r2SCAN run on L-LiTa3O8, 600 K finished: percentage ratio of third-order to harmonic forces under classical thermal sampling = 20, percent of heat-carrying phonon scattering due to four-phonon processes = 10, percentage contribution of tunneling to thermal conductivity = 39
r2SCAN+rVV10 run on SrCaMgAs2 (space group Cmc2_1), 600 K finished: upper cut-off frequency enclosing 50% of the integrated spectral thermal conductivity κ(ω) for 100 nm grains = 58 cm^-1, upper cut-off frequency enclosing 90% of the integrated spectral thermal conductivity κ(ω) for 100 nm grains = 132 cm^-1
r2SCAN run on HoSeF (space group Pnma), 300 K finished: frequency at 50% cumulative lattice thermal conductivity = 47 cm^-1, frequency at 90% cumulative lattice thermal conductivity = 125 cm^-1
r2SCAN run on Sr3WN4 (space group Pmn2_1) finished: elastic stiffness constant C11 = 113 GPa, elastic stiffness constant C12 = 83.4 GPa, elastic stiffness constant C13 = 64.5 GPa, elastic stiffness constant C22 = 118 GPa, elastic stiffness constant C23 = 62.9 GPa, elastic stiffness constant C33 = 78.5 GPa
HSE06 + SOC run on SrMgSn (space group Pnma) finished: ratio of a-axis electrical conductivity to relaxation time at 300 K without doping = 2.6 ×10¹⁸ per Ω m s, ratio of a-axis electrical conductivity to relaxation time at 600 K without doping = 4.7 ×10¹⁸ per Ω m s, ratio of a-axis electrical conductivity to relaxation time at 900 K without doping = 7.4 ×10¹⁸ per Ω m s, intrinsic b-axis conductivity per unit relaxation time (σb/τ) at T = 300 K = 5.0 ×10¹⁸ per Ω m s, intrinsic b-axis conductivity per unit relaxation time (σb/τ) at T = 600 K = 8.9 ×10¹⁸ per Ω m s, intrinsic b-axis conductivity per unit relaxation time (σb/τ) at T = 900 K = 14 ×10¹⁸ per Ω m s
r2SCAN run on Tl2Ni3Se4 (space group Fmmm) finished: average on-site harmonic force constant for thallium = 15 N/m, average on-site harmonic force constant for nickel = 148 N/m, average on-site harmonic force constant for selenium = 127 N/m
r2SCAN run on NbPd6Zn (space group P4/mmm) finished: bulk resistivity at room temperature = 18.0 uOhm cm
r2SCAN run on tritin tetroxide (Sn3O4) (space group Pbam) finished: Sn-projected mean phonon frequency = 149 cm^-1, O-projected mean phonon frequency = 400 cm^-1